Computed values

Within PBEsol, rhombohedral ordered Cd0.6Hg0.4Se0.2Te0.8 in No. 160 (-0.8% biaxial strain in the (10-10) plane) is found to have an energy relative to the unstrained cell of 0.800 meV/atom and a mean in-plane stress, positive in tension of -0.494 GPa.
monoclinic Zr3S3Se2Te in No. 8 (+0.75% biaxial strain in the (001) plane) was studied in r2SCAN+D3(BJ)-ATM, where its energy relative to the unstrained cell equals 1.147 meV/atom and its mean in-plane stress, positive in tension equals 0.993 GPa.
Within PBEsol, orthorhombic ordered Hf0.5Zr0.5Pd2 in No. 65 is found to have a volume of 16.6 Å³ per atom.
monoclinic SnIrTe in No. 14 (-1.5% biaxial strain in the (001) plane) was studied in r²SCAN, where its longest distance from Te to its first shell of neighbours equals 2.906 Å and its strain normal to the (001) plane equals 0.896 %.
Within PBE0, tetragonal BaFr2Cl4 in No. 139 is found to have a calculated smallest direct gap of 6.334 eV.
Within r2SCAN+D3(BJ), HfTiTe4 in P2/m (at 1.5 GPa) is found to have a density of states within about 0.2 eV of the Fermi level of 0.326 states/eV per atom.
tetragonal BSi2P in No. 122 was studied in PET-MAD-S 1.6+D3(BJ) (machine-learned potential), where its elastic constant C44 equals 108.3 GPa, its Poisson's ratio (Hill average) equals 0.227, its Vickers hardness (empirical estimate) equals 13.01 GPa, its longitudinal speed of sound in a polycrystal equals 9.464 km/s, its transverse speed of sound in a polycrystal equals 5.626 km/s and its elastic Debye temperature equals 753.0 K.
Within r²SCAN, rhombohedral CdNi2Ca in No. 166 (remark: without LO-TO splitting) is found to have a top optical phonon of 245 cm⁻¹.